Simulation summary

[PBEsol] TiNiGe in Pnma: cell volume per atom = 13.5 A^3/atom
[WC] Ti2AgNiAl2 in P-6m2: N(E) within ~0.2 eV of E_F = 0.948 states/eV per atom
[MS0] RbAgS in P-6m2: cell volume per atom = 27.5 A^3/atom
[r2SCAN] YNiSb in P63/mmc, on the lattice of YNiAs: total magnetic moment per atom = 0.00 μB/atom